Simulation summary

C solute at the fcc Cu Σ3 (111)[1-10] STGB (coherent twin), solute in interstitial positions, 1.51 per nm² of boundary area by LAK + Landauer transport (remark: the same calculation in r2SCAN missed its lab check on pure metals' clean boundaries; the solute hardly binds there; the solute's site lies off the boundary plane; may not be converged) => increase in resistance-area product over the clean boundary 0.205 fΩ m², AR 0.232 fΩ m², mean electron reflectivity 20.6 %, conductance per area from the Landauer formula 0.8857 ×10¹⁵ S/m²
S on the Al site at the Σ3 (111)[1-10] symmetric tilt grain boundary of CsCl-type RuAl, solute coverage of 3.24 nm⁻² by r2SCAN + Landauer transport (remark: this method missed its lab check on pure metals' clean boundaries; the functionals differ widely on the added resistance; may not be converged) => increase in resistance-area product over the clean boundary 0.17 fΩ m², AR 1.67 fΩ m², mean electron reflectivity 69.9 %, conductance per area from the Landauer formula 0.4181 ×10¹⁵ S/m²
P at the (21-31) twin boundary in hcp Ru, interstitial, 1.07 solute atoms per nm² by PBEsol + Landauer transport (remark: the same calculation in r2SCAN missed its lab check on pure metals' clean boundaries; may not be converged) => increase in resistance-area product over the clean boundary 0.003 fΩ m², AR 0.770 fΩ m², mean electron reflectivity 53.8 %, conductance per area from the Landauer formula 0.6982 ×10¹⁵ S/m²
titanium incorporated on the molybdenum sublattice at the [1-10]-axis (112) symmetric tilt grain boundary of C11b-phase MoSi2, solute coverage of 4.89 nm⁻² by r2SCAN + Landauer transport (remark: this method missed its lab check on pure metals' clean boundaries; may not be converged; sensitive to the cell, as the crystal has few channels) => increase in resistance-area product over the clean boundary 15.5 fΩ m², AR 30.3 fΩ m², mean electron reflectivity 79.8 %, conductance per area from the Landauer formula 0.02632 ×10¹⁵ S/m²
Al replacing Si at a (110) twin boundary in NiSi (MnP-type), solute coverage of 2.94 nm⁻² by LAK + Landauer transport (remark: the same calculation in r2SCAN missed its lab check on pure metals' clean boundaries; may not be converged) => increase in resistance-area product over the clean boundary 0.11 fΩ m², AR 1.30 fΩ m², mean electron reflectivity 43.8 %, conductance per area from the Landauer formula 0.3367 ×10¹⁵ S/m²
F solute at the fcc Rh Σ5 (001) twist boundary, on Rh sites, solute coverage 1.38 atoms/nm² by PBEsol + Landauer transport (remark: the same calculation in r2SCAN missed its lab check on pure metals' clean boundaries; may not be converged) => increase in resistance-area product over the clean boundary 0.030 fΩ m², AR 0.451 fΩ m², mean electron reflectivity 51.6 %, conductance per area from the Landauer formula 1.145 ×10¹⁵ S/m²
chlorine incorporated on the aluminum sublattice at the Σ5 (210) symmetric tilt grain boundary about [001] in CsCl-type NiAl, solute coverage of 2.73 nm⁻² by LAK + Landauer transport (remark: the same calculation in r2SCAN missed its lab check on pure metals' clean boundaries; may not be converged) => increase in resistance-area product over the clean boundary 0.143 fΩ m², AR 0.994 fΩ m², mean electron reflectivity 50.2 %, conductance per area from the Landauer formula 0.5049 ×10¹⁵ S/m²
bcc-Mo Σ19 (116)[1-10] symmetric tilt grain boundary containing Ta, on Mo sites, solute coverage 3.27 atoms/nm² by r2SCAN + Landauer transport (remark: this method missed its lab check on pure metals' clean boundaries; may not be converged) => increase in resistance-area product over the clean boundary -0.127 fΩ m², AR 0.724 fΩ m², mean electron reflectivity 47.3 %, conductance per area from the Landauer formula 0.6533 ×10¹⁵ S/m²
C at the asymmetric 82° grain boundary (-1 3 -2)/(-1 0 1) in C54 TiSi2, lowest arrangement found, 4.97 solute atoms per nm², with a the shortest axis and c the longest by PBEsol + Landauer transport (remark: the same calculation in r2SCAN missed its lab check on pure metals' clean boundaries) => increase in resistance-area product over the clean boundary 0.53 fΩ m², AR 2.54 fΩ m², mean electron reflection probability for incidence from the (-1 3 -2) grain 61.3 %, mean electron reflection probability for incidence from the (-1 0 1) grain 62.3 %, conductance per area from the Landauer formula 0.2433 ×10¹⁵ S/m²
S substituting for Sc at the Σ5 (310)[001] symmetric tilt grain boundary in L12 Al3Sc, 0.95 solute atoms per nm² by PBEsol + Landauer transport (remark: the same calculation in r2SCAN missed its lab check on pure metals' clean boundaries; may not be converged) => increase in resistance-area product over the clean boundary 0.22 fΩ m², AR 1.98 fΩ m², mean electron reflectivity 53.5 %, conductance per area from the Landauer formula 0.2702 ×10¹⁵ S/m²
cobalt substituted on the Al sublattice at the symmetric (101)[010] tilt grain boundary in θ-CuAl2, solute coverage of 1.08 nm⁻² by r2SCAN + Landauer transport (remark: this method missed its lab check on pure metals' clean boundaries; a lower structure of the clean boundary exists; what a magnetic solute adds depends strongly on the functional; the functionals differ on the solute's moment; may not be converged) => increase in resistance-area product over the clean boundary 0.064 fΩ m², AR 0.732 fΩ m², mean electron reflectivity 41.7 %, conductance per area from the Landauer formula 0.5695 ×10¹⁵ S/m²
Mn_Si substitution at the Σ11 (113)[1-10] STGB in CaF2-type CoSi2, solute coverage of 1.07 nm⁻² by r2SCAN + Landauer transport (remark: this method missed its lab check on pure metals' clean boundaries; what a magnetic solute adds depends strongly on the functional; may not be converged) => increase in resistance-area product over the clean boundary -0.37 fΩ m², AR 1.62 fΩ m², mean electron reflectivity 56.5 %, conductance per area from the Landauer formula 0.3491 ×10¹⁵ S/m²
fcc Ir Σ11 (113)[1-10] symmetric tilt GB with W at the boundary, on Ir sites, solute coverage 1.17 atoms/nm² by PBEsol + Landauer transport (remark: the same calculation in r2SCAN missed its lab check on pure metals' clean boundaries; may not be converged) => increase in resistance-area product over the clean boundary 0.063 fΩ m², AR 0.342 fΩ m², mean electron reflectivity 41.2 %, conductance per area from the Landauer formula 1.206 ×10¹⁵ S/m²